Calculated properties

| formula | space group | system | functional | result |
|---|---|---|---|---|
| LaTa2Ir2 | Fmmm | - | DFT (PBEsol) | density of states within about 0.4 eV of the Fermi energy 0.613 states/eV per atom |
| tetragonal Sc2PN | P4/mmm, No. 123 | - | DFT-LDA | density of states within about 0.4 eV of the Fermi energy 0.097 states/eV per atom; frequency of the highest optical mode at Γ in the computed cell 482.7 cm⁻¹ |
| D019 InTi3 | P6_3/mmc, No. 194 | - | r2SCAN meta-GGA | density of states within about 0.4 eV of the Fermi energy 1.122 states/eV per atom |
| trigonal titanium tin platinum selenide TiSnPt3Se10 | P3m1, No. 156 | at 1.5 GPa | OFR2 | density of states within about 0.4 eV of the Fermi energy 0.238 states/eV per atom |